Simulation summary

Calculations on a (001)-oriented surface of Ti2NbN3 (I4/mmm) (12.8 Å film) with PET-OMAD-S (machine-learned potential) yield a γ_surf of 1.3 J/m². With AM05, we obtain for a (100)-oriented surface of ordered W0.5Mo0.5Si2 (C2/m) (11.7 Å film) (remark: doubtful: it includes the strain energy of another functional's geometry) a γ_surf of 2.9 J/m². Calculations on a (010)-oriented surface of LaYO3 (C2/m) (3.8 Å film) with SevenNet-0 (machine-learned potential) yield a γ_surf of 0.9 J/m². Calculations on a (11-20)-oriented surface of TiMoC (P3m1) (4.5 Å film) with DFT (PBEsol) yield a γ_surf of 3.2 J/m². Calculations on a (11-20)-oriented surface of ordered Sc0.5Ga0.5N (P3m1) (10.1 Å film) with LAK (remark: doubtful: it includes the strain energy of another functional's geometry) yield a γ_surf of 1.5 J/m². With DFT (PBE), we obtain for a (11-20)-oriented surface of ScV2N2Br (P-6m2) (7.8 Å film) a γ_surf of 0.6 J/m². With DFT (PBE), we obtain for the (010) surface of FeNi3B4 (Amm2) (7.1 Å film) (remark: doubtful: it includes the strain energy of another functional's geometry) a γ_surf of 2.6 J/m². Calculations on the (100) surface of SnSiO4 (Pmn21) (8.9 Å film) with DFT (r2SCAN) yield a γ_surf of 1.4 J/m². Calculations on the (110) surface of CuTlSe2 (I-42d) (8.3 Å film) with revPBE (remark: doubtful: it includes the strain energy of another functional's geometry) yield a γ_surf of 0.2 J/m². With DFT (PBE), we obtain for a (001)-oriented surface of ferruccite (NaBF4) (Cmcm) (10.3 Å film) (remark: doubtful: it includes the strain energy of another functional's geometry) a γ_surf of 0.1 J/m². Calculations on a (100)-oriented surface of stishovite (SiO2) (8.4 Å film) with MACE-MPA-0 (machine-learned potential) yield a γ_surf of 1.0 J/m². Measurements on SiO2 (amorphous) find a mean surface energy of 0.259 J/m² (296 K, surface in air, HF solution calorimetry). Calculations on a (001)-oriented surface of C54-TiSi2 (10.6 Å film) with PET-MAD-S 1.6 (machine-learned potential) yield a γ_surf of 1.9 J/m². With PBE+D3, we obtain for a (11-20)-oriented surface of AgAuIn2O4 (P-6m2) (8.2 Å film) (remark: doubtful: it includes the strain energy of another functional's geometry) a γ_surf of 1.3 J/m². Calculations on a (001)-oriented surface of In (I4/mmm) (6.9 Å film) with DFT (PBE) yield a γ_surf of 0.4 J/m². Measurements on In (I4/mmm) find a mean surface energy of 0.63 J/m² (generally measured just below the melting point). With EAM (force field), we obtain for a (010)-oriented surface of TaW (Cmmm) (13.7 Å film) a γ_surf of 2.3 J/m². With DFT-LDA, we obtain for the (11-20) surface of In3Ga2P4As (R3m) (4.1 Å film) (remark: doubtful: it includes the strain energy of another functional's geometry) a γ_surf of 0.7 J/m². With DFT (PBE), we obtain for a (001)-oriented surface of Fe (Fm-3m) (8.5 Å film) (remark: doubtful: it includes the strain energy of another functional's geometry) a γ_surf of 3.4 J/m². Experimentally, Fe (phase not stated) has a mean surface energy of 2.1 J/m² (generally measured just below melting point). With DFT (PBE), we obtain for a (100)-oriented surface of Sc5InN6 (C2/m) (9.5 Å film) (remark: doubtful: it includes the strain energy of another functional's geometry) a γ_surf of 2.6 J/m². Calculations on a (11-20)-oriented surface of InAlCTe (R3m) (5.3 Å film) with PBE+D4 (remark: doubtful: it includes the strain energy of another functional's geometry) yield a γ_surf of 0.7 J/m². Calculations on the (001) surface of Sc2AlN3 (I4/mmm) (6.5 Å film) with PW91 (remark: doubtful: it includes the strain energy of another functional's geometry) yield a γ_surf of 0.9 J/m². With DFT (PBE), we obtain for a (001)-oriented surface of B1 LaSb (9.8 Å film) a γ_surf of 0.5 J/m². With PET-OMat-S (machine-learned potential), we obtain for a (110)-oriented surface of VNiP (F-43m) (5.7 Å film) a γ_surf of 1.3 J/m². Calculations on a (100)-oriented surface of TiNiSi2 (Pmn21) (5.7 Å film) with DFT-LDA yield a γ_surf of 1.8 J/m². Calculations on a (11-20)-oriented surface of PbSnSeTe (R3m) (6.7 Å film) with DFT-LDA (remark: doubtful: it includes the strain energy of another functional's geometry) yield a γ_surf of 0.6 J/m².